First-principles data

H2O2 + Al(OH)2(OAl(OH)2(H2O))(H2O) → Al(OH)2(OOH)(H2O) + Al(OH)3(H2O) in aqueous solution, undissociated solutes at 1 mol L⁻¹ in pure water, no explicit solvent molecules by DLPNO-CCSD(T)/CBS//B3LYP-D4 plus ωB97M-V/SMD solvation (remark: checked against only a few measurements) -> G(products) − G(reactants) at 25 °C 48.1 kJ/mol
transformation of HF plus Si(OH)3(CH2NH2) into CH3(NH2) plus SiF(OH)3 under aqueous conditions, undissociated solutes at 1 mol L⁻¹ in pure water, no explicit solvent molecules by ωB97M-V/C-PCM//B3LYP-D4 (remark: checked against only a few measurements) -> G(products) − G(reactants) at 25 °C -150.6 kJ/mol
transformation of CH3C(O)OOH plus SiH(OH)(CH3)(SiH3) into CH3COOH plus Si(OH)2(CH3)(SiH3) under aqueous conditions, undissociated solutes at 1 mol L⁻¹ in pure water, no explicit solvent molecules by ωB97M-V/C-PCM//B3LYP-D4 (remark: checked against only a few measurements) -> G(products) − G(reactants) at 25 °C -440.3 kJ/mol
the aqueous reaction H2O + Ge(OH)3(GeH3) → GeH4 + Ge(OH)4, undissociated molecules at 1 mol/L in pure water, no explicit solvent by ωB97M-V/SMD//B3LYP-D4 (remark: checked against only a few measurements) -> G(products) − G(reactants) at 25 °C -9.5 kJ/mol, electronic energy difference ΔEel (products minus reactants) 5.3 kJ/mol
the aqueous reaction CH3C(O)OOH + GeH(SiH3)3 → CH3COOH + GeH(SiH3)2(OSiH3), undissociated molecules at 1 mol/L in pure water, no explicit solvent by DLPNO-CCSD(T)/CBS//B3LYP-D4 plus ωB97M-V/SMD solvation (remark: checked against only a few measurements) -> G(products) − G(reactants) at 25 °C -416.3 kJ/mol
HCl + Zn(OH)(OIn(OH)2(H2O))(H2O)2 → InCl(OH)2(H2O) + Zn(OH)2(H2O)2 in aqueous solution, undissociated solutes at 1 mol L⁻¹ in pure water, no explicit solvent molecules by ωB97M-V/SMD//B3LYP-D4 (remark: checked against only a few measurements) -> G(products) − G(reactants) at 25 °C -31.6 kJ/mol, electronic energy difference ΔEel (products minus reactants) -6.1 kJ/mol
transformation of CH3C(O)OOH plus GeH(GeH3)2(SiH3) into CH3COOH plus Ge(OH)(GeH3)2(SiH3) under aqueous conditions, undissociated solutes at 1 mol L⁻¹ in pure water, no explicit solvent molecules by r²SCAN-D4/SMD//B3LYP-D4 (remark: checked against only a few measurements) -> G(products) − G(reactants) at 25 °C -336.8 kJ/mol
transformation of S(O)2(OH)(OOH) plus Si(OH)2(GeH3)2 into H2SO4 plus Si(OH)2(GeH3)(OGeH3) under aqueous conditions, undissociated solutes at 1 mol L⁻¹ in pure water, no explicit solvent molecules by PBE0-D3(BJ)/SMD//B3LYP-D4 (remark: checked against only a few measurements) -> G(products) − G(reactants) at 25 °C -471.3 kJ/mol
aqueous reaction HOOCCOOH + Ga(OH)2(NHGa(OH)2(H2O))(H2O) → Ga(OH)2(OC(O)(C(O)(OH)))(H2O) + Ga(OH)2(NH2)(H2O), undissociated solutes at 1 mol L⁻¹ in pure water, no explicit solvent molecules by ωB97M-V/SMD//B3LYP-D4 (remark: checked against only a few measurements) -> G(products) − G(reactants) at 25 °C -36.5 kJ/mol, electronic energy difference ΔEel (products minus reactants) -27.5 kJ/mol
transformation of Sn(OH)3(OGa(OH)2(H2O)) into Ga(OH)3(H2O) and Sn(OH)4 by reaction with H2O under aqueous conditions, undissociated solutes at 1 mol L⁻¹ in pure water, no explicit solvent molecules by ωB97M-V/C-PCM//B3LYP-D4 (remark: checked against only a few measurements) -> G(products) − G(reactants) at 25 °C 2.8 kJ/mol
the aqueous reaction H2O2 + Al(OH)2(OAlF2(H2O))(H2O) → AlF2(OOH)(H2O) + Al(OH)3(H2O), undissociated molecules at 1 mol/L in pure water, no explicit solvent by r²SCAN-D4/SMD//B3LYP-D4 (remark: checked against only a few measurements) -> G(products) − G(reactants) at 25 °C 58.9 kJ/mol
transformation of H2O plus Ge(OH)3(OGeH3) into GeH3(OH) plus Ge(OH)4 under aqueous conditions, undissociated solutes at 1 mol L⁻¹ in pure water, no explicit solvent molecules by LC-ωPBE-D3(BJ)/SMD//B3LYP-D4 (remark: checked against only a few measurements) -> G(products) − G(reactants) at 25 °C -0.4 kJ/mol
the aqueous reaction HF + H11N7Si4 (SMILES N[Si]12N[SiH]3N[SiH](N[SiH](N3)N1)N2) → H12FN7Si4 (SMILES N[SiH]1N[SiH]2N[SiH](N1)N[Si](N)(F)N2), undissociated molecules at 1 mol/L in pure water, no explicit solvent by LC-ωPBE-D3(BJ)/SMD//B3LYP-D4 (remark: checked against only a few measurements; the continuum hydrates HF too weakly) -> G(products) − G(reactants) at 25 °C -127.3 kJ/mol
the aqueous reaction H3PO4 + Si(OH)3(OSiF3) → SiF3(OP(O)(OH)2) + Si(OH)4, undissociated molecules at 1 mol/L in pure water, no explicit solvent by LC-ωPBE-D3(BJ)/SMD//B3LYP-D4 (remark: checked against only a few measurements) -> G(products) − G(reactants) at 25 °C 24.0 kJ/mol
HBr + Al(OH)2(NHAl(OH)2(H2O))(H2O) → Al(OH)2(NH2)(H2O) + AlBr(OH)2(H2O) in aqueous solution, undissociated solutes at 1 mol L⁻¹ in pure water, no explicit solvent molecules by LC-ωPBE-D3(BJ)/SMD//B3LYP-D4 (remark: checked against only a few measurements) -> G(products) − G(reactants) at 25 °C -69.3 kJ/mol
reaction SiF3(NHSiH3) + H3PO4 → SiH3(NH2) + SiF3(OP(O)(OH)2) in water, undissociated solutes at 1 mol L⁻¹ in pure water, no explicit solvent molecules by PBE0-D3(BJ)/SMD//B3LYP-D4 (remark: checked against only a few measurements) -> G(products) − G(reactants) at 25 °C -4.5 kJ/mol